DFT results

Within r²SCAN, Fe3Ni (P2/m) is found to have a magnetic moment of 2.24 μ_B/atom.
Within r²SCAN, ilmenite-type MgGeO3 (R-3) (-1% uniaxial strain along [1-100]) is found to have an elastic strain energy of 1.065 meV atom⁻¹ and a stress along the uniaxial loading direction (positive for tension) of -3.190 GPa.
Within rSCAN, tetragonal Hf6Ga2C (P4/mmm) (in the unit cell of Ti6Ga2C) is found to have a near-Fermi-level density of states (DOS, window half-width ≈ 0.2 eV) of 0.573 states/eV per atom.
Within r²SCAN, triclinic CaLa3Pt2Si2 (P1) is found to have a formation energy from the elements of -0.97 eV atom⁻¹.